crystal  symmetry  method  γ_s [J/m^2]  ionization potential of the surface [eV]
NaCuO2  C2/m  r2SCAN+U, for its lowest face  0.34  5.87